{"formula": "polar orthorhombic hafnium oxide", "sg": "Pca2₁, no. 29", "case": "point defect Al(Hf), charge +1, spin 1, about C1 symmetry, nucleus: O with 3 Hf at 2.02 to 2.20 Å, 2.65 Å from the atom with the most spin", "xc": "HSE06", "remark": "a lower, rearranged state exists; the electron may be partly the host's own", "p-projected spin magnetization within the atom's PAW sphere [electrons]": 0.050}